4H-carborundum (space group P6$_3$mc), Ga$_\text{Si}$, 4H polytype, -1 charge state at the silicon h site | hybrid DFT (HSE06) (remark: from a small supercell, whose images affect the defect strongly) | d(Ga–C) for the 3 closest C atoms: 1.98 Å | stretching force constant between gallium and each of its 3 nearest carbon atoms: 9.0 eV/Å² | 4th shortest Ga–C interatomic distance: 2.00 Å | bond-stretching force constant k between Ga and its 4th closest C atom: 8.2 eV/Å²